* Mo-decorated Σ9 [1-10] (221) symmetrical tilt GB in CsCl-type NiAl (Mo on Ni sites), GB solute coverage = 4.06 atoms nm⁻²: r²SCAN (remark: a lower structure may exist) closest Mo-Ni approach 2.55 Å, closest Mo-Al approach 2.59 Å, Bader charge on the molybdenum solute -1.65 e, extra boundary-normal displacement of the grains compared with the clean boundary (positive = expansion) 0.20 Å